First-principles data

HSE06 run on CaNaAsO4 [I-4] finished: mass density = 2.692 g/cc, mean nearest-neighbour (NN) spacing = 1.868 Å, unit cell dimension a = 5.551 Å, unit cell dimension c = 8.085 Å, average nearest-neighbor distance at the 4-coordinate Ca site = 2.257 Å
PBEsol run on FeMoCr2 [Fm-3m] (remark: not the ground state; without LO-TO splitting) finished: ω_max(Γ) = 247 cm-1
MACE-MPA-0 (machine-learned potential) run on CuCsCl2 [P4/nmm] finished: lowest q = 0 optical phonon frequency ν_opt (minus sign if imaginary) = -69.96 cm-1
PBEsol run on In2Mg3Ca3 [P-62m] finished: G_Hill = 13.91 GPa, polycrystalline Young's modulus (Hill) = 36.51 GPa, C11 = 50.33 GPa, C12 = 24.02 GPa, C13 = 28.18 GPa, C33 = 34.71 GPa